Task: estimate the HSE06 on r2SCAN geometries result for interstitial hafnium atom at the Frank partial dislocation bounding an extrinsic stacking fault in silicon [Fd-3m] (Burgers vector 1/3⟨111⟩, line along ⟨110⟩, fault plane (111), core structure: 5/7 ring, with every atom fourfold, one defect per 15.4 Å of line) (remark: not checked against measurements).
Answer: (0/-1) transition level above the bulk valence band maximum for the defect in bulk material 1.10 eV

Task: estimate the HSE06 on r2SCAN geometries result for As substituting for Ga at the P core of the Lomer edge dislocation in gallium phosphide [F-43m] (Burgers vector 1/2⟨110⟩, line along ⟨110⟩, glide plane (001), core structure: 5/7 ring, one defect per 15.4 Å of line) (remark: not checked against measurements; the crystal between the cell's cores is strongly sheared).
Answer: (0/-1) transition level above the bulk valence band maximum for the defect in bulk material 2.19 eV

Task: estimate the HSE06 on r2SCAN geometries result for Si substituting for Sb at the Ga core of a 30° Shockley partial in gallium antimonide [F-43m] (Burgers vector 1/6⟨112⟩, line along ⟨110⟩, glide plane (111), core structure: glide set, with its core atoms paired along the line, one defect per 17.3 Å of line) (remark: not checked against measurements; includes the potential of a charged line, which depends on the cell; an electronic state is unsure).
Answer: ε(+1/-1) − E_VBM,bulk at the core 0.17 eV

Task: estimate the DFT-r2SCAN result for nickel interstitial at the Ga-core 90-degree Shockley partial in gallium arsenide [F-43m] (Burgers vector 1/6⟨112⟩, line along ⟨110⟩, glide plane (111), core structure: glide set, with the double-period reconstruction, one defect per 16.0 Å of line) (remark: not checked against measurements).
Answer: (+1/0) transition level above the bulk valence band maximum for the defect in bulk material 0.17 eV

Q: What does DFT-r2SCAN give for Ni substituting for Si at the C core of the Lomer edge dislocation in silicon carbide [F-43m] (Burgers vector 1/2⟨110⟩, line along ⟨110⟩, glide plane (001), core structure: 5/7 ring, one defect per 12.3 Å of line) (remark: not checked against measurements; the crystal between the cell's cores is strongly sheared)?
A: The ε(+1/0) − E_VBM,bulk at the core is 0.83 eV, the ε(0/-1) − E_VBM,bulk at the core is 1.04 eV, the ε(-1/-2) − E_VBM,bulk at the core is 1.37 eV, the (+2/+1) transition level above the bulk valence band maximum for the defect in bulk material is 0.03 eV, the (+1/0) transition level above the bulk valence band maximum for the defect in bulk material is 0.41 eV and the (0/-1) transition level above the bulk valence band maximum for the defect in bulk material is 0.86 eV.